Calculated properties

[PBE] C54 TiSi2 in Fddd, (010) surface, 10.2 Å film (remark: doubtful: it includes the strain energy of another functional's geometry): surface formation energy = 1.92 J/m^2
[SevenNet-l3i5 (machine-learned potential)] CCrNb(100) surface in P4/nmm, film thickness 7.7 Å: surface formation energy = 2.87 J/m^2
[LDA] tetragonal BaO2 in I4/mmm, (001) surface, 13.8 Å film (remark: doubtful: it includes the strain energy of another functional's geometry): surface formation energy = 0.44 J/m^2
[PBEsol] ZrN (zirconium nitride) in P6_3/mmc, (10-10) surface, film thickness 11.1 Å (remark: doubtful: it includes the strain energy of another functional's geometry): surface formation energy = 2.50 J/m^2
[PBEsol] CsCl-type cesium auride(110) surface, film thickness 6.2 Å (remark: doubtful: it includes the strain energy of another functional's geometry): surface formation energy = 0.16 J/m^2
[PBEsol] CoFeMnPt(110) surface in P4mm, film thickness 6.0 Å: surface formation energy = 2.30 J/m^2
[PBE] Cd2ClP(11-20) surface in P3m1, film thickness 6.4 Å: surface formation energy = 0.26 J/m^2
[AM05] MnP-type iron monophosphide(100) surface, film thickness 10.2 Å (remark: not the ground state; doubtful: it includes the strain energy of another functional's geometry): surface formation energy = 3.04 J/m^2
[LDA] Co2C in Pnnm, (100) surface, 4.3 Å film (remark: doubtful: it includes the strain energy of another functional's geometry): surface formation energy = 3.00 J/m^2
[PET-OMAD-S (machine-learned potential)] beta-NaFeO2-type zinc germanium nitride(100) surface, film thickness 8.2 Å: surface formation energy = 1.67 J/m^2
[PBE] hexagonal indium nitride(11-20) surface, film thickness 3.5 Å: surface formation energy = 1.05 J/m^2
[SevenNet-l3i5 (machine-learned potential)] B20 cobalt monosilicide(001) surface, film thickness 6.6 Å: surface formation energy = 1.56 J/m^2
[PBE] hcp Pt in P63/mmc, (10-10) surface, 7.2 Å film: surface formation energy = 1.24 J/m^2 [observed: Pt (Fm-3m): mean surface energy 2.28 J/m² (at the melting point)]
[r²SCAN] Ag2PdO2 in Immm, (010) surface, 9.1 Å film: surface formation energy = 0.93 J/m^2
[PET-OMat-S (machine-learned potential)] galena (PbS) in Fm-3m, (001) surface, 15.0 Å film: surface formation energy = 0.20 J/m^2
[PET-OMat-S (machine-learned potential)] rutile VO2 in P42/mnm, (001) surface, 5.7 Å film: surface formation energy = 1.23 J/m^2
[EAM (force field)] AuCu3 in R-3m, (11-20) surface, 8.1 Å film: surface formation energy = 1.55 J/m^2
[LDA] Li2HfO3 in C2/m, (100) surface, 14.0 Å film: surface formation energy = 0.72 J/m^2
[LDA] HfTa3(010) surface in Cmmm, film thickness 9.5 Å (remark: doubtful: it includes the strain energy of another functional's geometry): surface formation energy = 2.32 J/m^2
[PET-OMAD-S (machine-learned potential)] BaN2 in C2/c, (010) surface, 6.5 Å film: surface formation energy = 0.56 J/m^2
[PBE] CHf4N(010) surface in Cmmm, film thickness 7.5 Å (remark: doubtful: it includes the strain energy of another functional's geometry): surface formation energy = 2.18 J/m^2
[LDA] beta-Ge3N4 in P63/m, (0001) surface, 4.6 Å film (remark: doubtful: it includes the strain energy of another functional's geometry): surface formation energy = 2.38 J/m^2
[PBEsol] Ni3Sn-type InTi3(0001) surface, film thickness 9.5 Å: surface formation energy = 1.88 J/m^2
[LDA] ordered Sc0.5In0.5N(110) surface in P4/mmm, film thickness 6.8 Å (remark: doubtful: it includes the strain energy of another functional's geometry): surface formation energy = 1.23 J/m^2
[SevenNet-0 (machine-learned potential)] CaBeTiPb2 in P4/nmm, (100) surface, 9.0 Å film: surface formation energy = 0.53 J/m^2
[SevenNet-0 (machine-learned potential)] Nb2CN in Imm2, (100) surface, 7.5 Å film: surface formation energy = 1.98 J/m^2
[LAK] t-tellurium(10-11) surface, film thickness 14.8 Å (remark: doubtful: it includes the strain energy of another functional's geometry): surface formation energy = 0.20 J/m^2
[PBEsol] Al2As3In3P2(11-20) surface in R3m, film thickness 8.3 Å: surface formation energy = 0.66 J/m^2
[WC] FeLiP(100) surface in P4/nmm, film thickness 3.7 Å (remark: doubtful: it includes the strain energy of another functional's geometry): surface formation energy = 1.78 J/m^2
[PBE+D3] NaCl-type barium selenide(001) surface, film thickness 10.0 Å (remark: doubtful: it includes the strain energy of another functional's geometry): surface formation energy = 0.40 J/m^2
[r²SCAN] beta-cesium chloride(001) surface, film thickness 3.5 Å: surface formation energy = 0.12 J/m^2
[PBEsol] GeIrMn2(110) surface in F-43m, film thickness 6.2 Å: surface formation energy = 2.13 J/m^2